Calculated properties

Q: What does PET-OMat-S (machine-learned potential) give for PSi$_2$Ti$_3$Zr$_3$ (P-62m)?
A: The polycrystalline shear modulus in the Voigt-Reuss-Hill approximation is 82.77 GPa, the VRH-averaged elastic modulus E is 207.0 GPa, the elastic stiffness coefficient c$_{11}$ is 243.0 GPa, the elastic stiffness coefficient c$_{12}$ is 78.06 GPa, the elastic stiffness coefficient c$_{13}$ is 99.56 GPa and the elastic stiffness coefficient c$_{33}$ is 203.6 GPa.

Q: What does revTPSS give for AgBaIrH6 (F-43m)?
A: The volume per atom is 11.9 Å³ per atom.

Q: What does PET-OMAD-S (machine-learned potential) give for BiNbTiV (I4/mmm) (under biaxial strain of +0.5% in the (100) plane) (remark: without LO-TO splitting)?
A: The highest phonon wavenumber at q = 0 (without LO–TO splitting) is 236 cm⁻¹.

Q: What does r2SCAN give for Ni$_2$ScSi$_2$ (I4/mmm)?
A: The heat of formation is -0.81 eV atom⁻¹.

Task: estimate the GW (G0W0@r2SCAN) result for AlN$_3$Sc$_2$ (I4/mmm) (uniaxially strained by +2.25% along [001], zero transverse strain).
Answer: theoretical E$_g$ 1.47 eV

Task: estimate the PBEsol result for LaScSe2 (P4/mmm).
Answer: bulk modulus 79 GPa

Q: What does revTPSS give for Zr2TiHfO8 (Imm2) (remark: doubtful: it includes the strain energy of another functional's geometry)?
A: The heat of formation is -3.31 eV atom⁻¹.

Q: What does r2SCAN give for BaMgSi (Pnma)?
A: The bulk modulus is 35 GPa.

Task: estimate the LDA result for Cr2Ge2STe3 (R3m).
Answer: theoretical E$_g$ 0.00 eV

Task: estimate the HSE06 result for CaHf$_2$Ir$_2$ (I4/mmm).
Answer: electronic density of states near the Fermi level (within about 0.2 eV) 0.494 states/eV per atom, polycrystalline shear modulus in the Voigt-Reuss-Hill approximation 34.27 GPa, VRH-averaged elastic modulus E 94.49 GPa, elastic stiffness coefficient c$_{11}$ 158.1 GPa, elastic stiffness coefficient c$_{12}$ 127.4 GPa and elastic stiffness coefficient c$_{13}$ 97.10 GPa

Q: What does HSE06 give for As$_2$Ca$_2$O$_7$ (P-1)?
A: The theoretical minimum direct energy gap is 5.648 eV.

Q: What does PBEsol+SOC give for CaGd$_2$InS (P4/mmm) (remark: not the ground state)?
A: The electronic density of states near the Fermi level (within about 0.2 eV) is 1.193 states/eV per atom, the largest on-site spin moment is 6.760 Bohr magnetons and the magnitude of the largest atomic orbital magnetic moment is 0.150 Bohr magnetons.

Q: What does BEEF-vdW give for CuRh (R-3m) (keeping the PtCu lattice) (remark: doubtful: the cells may be in different spin or electronic states, so their differences needn't come from the stated change)?
A: The electronic density of states near the Fermi level (within about 0.2 eV) is 1.373 states/eV per atom, the mean carrier speed at the Fermi energy is 3.309 10⁵ m/s, the orientationally averaged unscreened plasma frequency is 6.307 eV, the basal-plane Drude plasma energy ħω_p is 6.799 eV, the bare c-axis plasma frequency ω$_p$,c is 5.183 eV and the direction-averaged ρλ is 5.791 10⁻¹⁶ Ω m².

Q: What does optPBE-vdW give for AgCuHgSnTe$_4$ (I-4) (under 6 GPa)?
A: The volume per atom is 29.9 Å³ per atom.

Q: What does GFN1-xTB (tight binding) give for As$_3$Ga$_6$P$_2$Sb (P-4m2) (under biaxial strain of +3% in the (001) plane)?
A: The volume per atom is 24.9 Å³ per atom.

Task: estimate the HSE12 result for AgAlTi$_2$ (P4/mmm).
Answer: theoretical E$_g$ 0.00 eV

Task: estimate the r2SCAN result for TiWC (Cm).
Answer: theoretical E$_g$ 0.00 eV

Q: What does r2SCAN give for In$_5$La$_2$Rh$_4$Zn (Cmmm)?
A: The heat of formation is -0.56 eV atom⁻¹.

Task: estimate the B1WC result for B$_2$GeO$_6$Zn (R-3).
Answer: theoretical E$_g$ 5.73 eV

Q: What does r2SCAN give for Be5NbO6 (C2/m)?
A: The volume per atom is 7.9 Å³ per atom.

Q: What does HSE06 give for AlSi$_2$Y$_2$ (Immm) (remark: without LO-TO splitting)?
A: The highest phonon wavenumber at q = 0 (without LO–TO splitting) is 386 cm⁻¹.

Task: estimate the HSE06 result for Hf$_2$Ru$_3$Sn (P-3m1).
Answer: theoretical E$_g$ 0.95 eV

Task: estimate the PBEsol result for ordered Cu$_5$Sn$_{0.5}$Ge$_{0.5}$ (C2/m).
Answer: volume per atom 12.5 Å³ per atom

Q: What does r2SCAN give for AlGa$_3$In$_2$P$_6$ (Pmm2) (keeping the In$_2$Ga$_3$AlAs$_6$ lattice)?
A: The theoretical E$_g$ is 1.02 eV.

Task: estimate the PBEsol result for MgPb4S5 (Immm).
Answer: lowest zone-center optical phonon frequency (negative if imaginary) -91.65 cm⁻¹

Task: estimate the PBEsol result for double perovskite La$_2$LiNbO$_6$.
Answer: lowest zone-center optical phonon frequency (negative if imaginary) 68.91 cm⁻¹, one-third of the trace of the high-frequency dielectric tensor 5.028 and polarization-averaged long-wavelength refractive index 2.242

Task: estimate the BEEF-vdW result for AlScZr$_2$ (P4/mmm).
Answer: heat of formation -0.20 eV atom⁻¹

Task: estimate the PBEsol result for CsF$_4$O$_2$OsRb (Cm).
Answer: bulk modulus 22 GPa

Q: What does r2SCAN give for Mo$_2$Ru (Cmme)?
A: The volume per atom is 15.0 Å³ per atom.

Task: estimate the r2SCAN result for Si$_2$Ti$_2$V (P4/mbm) (-0.5% [110] uniaxial strain).
Answer: ⟨ε$_⊥$⟩ 0.136 %

Task: estimate the r2SCAN result for HgPbS$_2$ (Pmc2$_1$).
Answer: theoretical E$_g$ 1.32 eV

Task: estimate the r2SCAN result for Al$_3$CoRu$_2$ (P4/mmm).
Answer: lowest zone-center optical phonon frequency (negative if imaginary) 134.8 cm⁻¹